1. Ge, P interstitial (P_i), defect charge of +1: HSE06 (partly with r²SCAN force constants) + T-matrix (remark: not checked against measurements; from a small supercell, whose images affect the defect strongly) lowest resonance frequency in phonon scattering from the phase shifts, including broad resonances 1.2 THz